Calculated properties

Task: estimate the r2SCAN+rVV10 result for polar orthorhombic (Pca21) HfO2 with Ba on 3.12% of the cation sites and Mo on 3.12% of the cation sites (stress-free, one quasi-random Hf30BaMoO64 cell, uniform polarization reversal with the polar and spacer layers swapping roles).
Answer: saddle-point volume per cation site 34.66 Å³ and computed electronic band gap (at the transition state) 2.80 eV

Task: estimate the r2SCAN+rVV10 result for polar orthorhombic (Pca21) HfO2 with La on 6.25% of the cation sites and Ta on 6.25% of the cation sites ((001) film at -2% biaxial strain, one quasi-random Hf28La2Ta2O64 cell, lowest unconstrained path found for polarization reversal in 32 formula units).
Answer: saddle-point volume per cation site 32.95 Å³ and computed electronic band gap (at the transition state) 4.13 eV

Q: What does r2SCAN+rVV10 give for Y/P co-substituted Pca2₁ HfO2 (Y on 6.25% of cation sites, P on 6.25% of cation sites) (cell and ions relaxed to zero stress, single Hf28Y2P2O64 SQS cell)?
A: The volume per cation is 33.91 Å³ and the mean polar shift of the anions from ideal fluorite positions is 0.214 Å.

Q: What does r2SCAN+rVV10 give for Al/W co-substituted Pca2₁ Hf0.5Zr0.5O2 (Al on 12.5% of cation sites, W on 6.25% of cation sites) (σ = 0, one Hf13Zr13Al4W2O64 SQS supercell, coherent polarization reversal with polar/spacer layer exchange) (remark: another path to the same state is lower)?
A: The saddle-point volume per cation site is 34.16 Å³ and the computed electronic band gap (at the transition state) is 3.05 eV.

Q: What does r2SCAN+rVV10 give for polar Pca2₁ ZrO2 with cation-site La and anion-site F fractions of 6.25% and 3.12% respectively (no applied stress, one quasirandom Zr30La2O62F2 supercell, lowest-energy route found for polarity inversion of 32 f.u., path unconstrained)?
A: The saddle-point volume per cation site is 34.82 Å³ and the computed electronic band gap (at the transition state) is 4.52 eV.

Task: estimate the r2SCAN+rVV10 result for Al-doped layered hexagonal Zn0.67Mg0.33O with charge-compensating cation vacancies (Al on 8.33%, vacancies on 4.17% of cation sites), layers held flat (cell and ions relaxed to zero stress, single Zn26Mg16Al4O48 SQS cell).
Answer: volume per cation 21.71 Å³ and c/a 1.264

Q: What does r2SCAN+rVV10 give for the layered hexagonal polymorph of AlN (kept unbuckled) with calcium on 6.25% of the metal sites and 2.08% of the nitrogen sites vacant for charge balance (cell and ions relaxed to zero stress, single Al45Ca3N47 SQS cell)?
A: The volume per cation is 20.15 Å³ and the c/a is 1.256.

Task: estimate the r2SCAN+rVV10 result for Pca2₁ Hf0.5Zr0.5O2 with 12.5% Ho on cation sites, compensated by vacancies on 3.12% of O sites (fully relaxed, one Hf14Zr14Ho4O62 SQS, uniform shift-across (SA) switching path through Pbcm, O passing through the cation planes) (remark: 4f levels left out).
Answer: saddle-point volume per cation site 33.69 Å³ and computed electronic band gap (at the transition state) 3.71 eV

Task: estimate the r2SCAN+rVV10 result for charge-compensated La/Ce co-doped polar orthorhombic Hf0.5Zr0.5O2 (Pca2_1) with La on 6.25% and Ce on 3.12% of cation sites and vacancies on 1.56% of O sites (no applied stress, one quasirandom Zr15Hf14La2CeO63 supercell, single-domain homogeneous reversal by way of the T phase (P4_2/nmc)) (remark: the tetragonal structure is distorted).
Answer: saddle-point volume per cation site 34.51 Å³ and computed electronic band gap (at the transition state) 2.47 eV

Q: What does r2SCAN+rVV10 give for GaN with dual cation substitution by Zn (8.33%) and Si (8.33%) in the layered-hexagonal (h-BN-type) phase, layers held planar (in-plane cell vectors of the wurtzite phase's (0001) plane scaled by 0% biaxial strain, one special quasi-random Ga40Zn4Si4N48 cell)?
A: The volume per cation is 21.65 Å³, the c/a is 1.581 and the in-plane film stress, averaged over the two in-plane directions (tensile > 0) is -18.1 GPa.

Task: estimate the r2SCAN+rVV10 result for Ge/Sn-codoped ZrO2 in the antipolar Pbca phase, 6.25 cation% Ge and 6.25 cation% Sn (cell and ions relaxed to zero stress, single Zr28Ge2Sn2O64 SQS cell).
Answer: volume per cation 33.23 Å³

Task: estimate the r2SCAN+rVV10 result for cubic rocksalt (B1) Al0.67Sc0.33N with zinc and hafnium substituting 2.08% and 2.08% of the cations, respectively (cell and ions relaxed to zero stress, single Al30Sc16HfZnN48 SQS cell).
Answer: volume per cation 18.94 Å³

Task: estimate the r2SCAN+rVV10 result for antipolar orthorhombic (Pbca) HfO2 with Sc on 6.25% of the cation sites and compensating vacancies on 1.56% of the O sites (clamped to the polar phase's (111) plane at +1% biaxial strain, in its own lowest orientation, one quasi-random Hf30Sc2O63 cell).
Answer: volume per cation 33.44 Å³ and in-plane film stress, averaged over the two in-plane directions (tensile > 0) 5.2 GPa

Q: What does r2SCAN+rVV10 give for Y/Nb co-substituted Pca2₁ HfO2 (Y on 6.25% of cation sites, Nb on 6.25% of cation sites) (ε = +2% (biaxial), (001) film, Hf28Y2Nb2O64 SQS supercell, uniform P reversal, oxygen moving across the cation planes via a Pbcm structure)?
A: The saddle-point volume per cation site is 33.11 Å³ and the computed electronic band gap (at the transition state) is 3.33 eV.

Q: What does r2SCAN+rVV10 give for polar orthorhombic (Pca21) ZrO2 with S on 3.12% of the anion sites (stress-free, Zr32O62S2 cell, lowest unconstrained path found for polarization reversal in 32 formula units)?
A: The saddle-point volume per cation site is 34.44 Å³ and the computed electronic band gap (at the transition state) is 3.00 eV.

Q: What does r2SCAN+rVV10 give for cubic rocksalt (B1) AlN with lithium and silicon substituting 8.33% and 16.7% of the cations, respectively (cell and ions relaxed to zero stress, single Al36Si8Li4N48 SQS cell)?
A: The volume per cation is 16.17 Å³.

Q: What does r2SCAN+rVV10 give for Pca2₁ HfO2 with 6.25% Gd on cation sites, compensated by vacancies on 1.56% of O sites (-1% biaxial strain relative to the polar phase's (111) plane, lowest-energy orientation for this phase, one Hf30Gd2O63 SQS cell)?
A: The volume per cation is 33.21 Å³ and the in-plane film stress, averaged over the two in-plane directions (tensile > 0) is -3.8 GPa.

Q: What does r2SCAN+rVV10 give for vacancy-compensated Sr-doped Hf0.75Zr0.25O2 in the antipolar Pbca structure, 3.12% Sr on cation sites, 1.56% V_O on O sites (cell and ions relaxed to zero stress, single Hf23Zr8SrO63 SQS cell)?
A: The volume per cation is 33.38 Å³.

Q: What does r2SCAN+rVV10 give for polar orthorhombic (Pca21) HfO2 with Mg on 3.12% of the cation sites and Mo on 3.12% of the cation sites (stress-free, one quasi-random Hf30MgMoO64 cell, uniform polarization reversal with oxygen crossing the cation planes, through Pbcm)?
A: The saddle-point volume per cation site is 32.20 Å³ and the computed electronic band gap (at the transition state) is 2.01 eV.

Task: estimate the r2SCAN+rVV10 result for layered hexagonal (held flat) Zn0.67Mg0.33O with uncompensated vacancies on 4.17% of the O sites (stress-free, one quasi-random Zn32Mg16O46 cell).
Answer: volume per cation 21.94 Å³ and c/a 1.271

Task: estimate the r2SCAN+rVV10 result for polar Pca2₁ Hf0.5Zr0.5O2 with cation-site Y and anion-site H fractions of 6.25% and 3.12% respectively (no applied stress, one quasirandom Hf15Zr15Y2O62H2 supercell, single-domain homogeneous reversal by way of the T phase (P4_2/nmc)).
Answer: saddle-point volume per cation site 33.78 Å³ and computed electronic band gap (at the transition state) 4.69 eV

Task: estimate the r2SCAN+rVV10 result for tetragonal (P42/nmc) ZrO2 with La on 3.12% of the cation sites and H on 1.56% of the anion sites (stress-free, one quasi-random Zr31LaO63H cell).
Answer: volume per cation 33.93 Å³

Task: estimate the r2SCAN+rVV10 result for planar-constrained hexagonal h-BeO with 41.7% of the cations replaced by Mg (cell and ions relaxed to zero stress, single Be28Mg20O48 SQS cell).
Answer: volume per cation 17.74 Å³ and c/a 1.441

Q: What does r2SCAN+rVV10 give for wurtzite Zn0.67Mg0.33O:Na (8.33% of cation sites) with compensating O vacancies (4.17% of O sites) (σ = 0, Zn28Mg16Na4O46 SQS (one configuration), homogeneous P reversal, wurtzite → h-BN-like → inverted wurtzite)?
A: The saddle-point volume per cation site is 23.21 Å³, the axial ratio c/a of the saddle-point configuration is 1.354 and the computed electronic band gap (at the transition state) is 1.54 eV.